- ZrPtSe$_4$, two-dimensional crystal: DFT-PBEsol average two-dimensional elastic modulus E$_{2D}$ 46.79 N/m
- AsTaSe$_4$, two-dimensional crystal: DFT-PBEsol average two-dimensional elastic modulus E$_{2D}$ 50.07 N/m
- ordered W$_{0.5}$Mo$_{0.5}$Se$_2$, two-dimensional crystal: PET-OMat-S (machine-learned potential) average two-dimensional elastic modulus E$_{2D}$ 97.23 N/m
- CdCl$_2$, two-dimensional crystal: DFT-PBE average two-dimensional elastic modulus E$_{2D}$ 23.97 N/m
- ordered In$_{0.5}$Ga$_{0.5}$Se, two-dimensional crystal: DFT-r2SCAN average two-dimensional elastic modulus E$_{2D}$ 62.41 N/m
- Si, two-dimensional crystal: MACE-MPA-0 (machine-learned potential) average two-dimensional elastic modulus E$_{2D}$ 23.70 N/m
- PbPS3, sheet: PET-OMAD-S (machine-learned potential) average two-dimensional elastic modulus E$_{2D}$ 15.37 N/m
- InSe, sheet: PET-OMat-S (machine-learned potential) average two-dimensional elastic modulus E$_{2D}$ 42.97 N/m
- ordered W$_{0.5}$Mo$_{0.5}$S$_2$, two-dimensional crystal: DFT-r2SCAN average two-dimensional elastic modulus E$_{2D}$ 138.8 N/m
- PtS$_2$, two-dimensional crystal: optB88-vdW average two-dimensional elastic modulus E$_{2D}$ 81.21 N/m
- ordered MoS$_{0.5}$Se$_{1.5}$, two-dimensional crystal: DFT-r2SCAN average two-dimensional elastic modulus E$_{2D}$ 115.3 N/m
- GaS, two-dimensional crystal: DFT-r2SCAN average two-dimensional elastic modulus E$_{2D}$ 88.51 N/m